DFT results

Calculations on Ba$_2$Hf$_2$ZrO$_8$ (C2/m) with DFT (LDA) (remark: doubtful: it includes the strain energy of another functional's geometry) yield an energy of mixing from Ba2Hf3O8 and Ba2Zr3O8 in the C2/m structure of 2.992 meV/atom.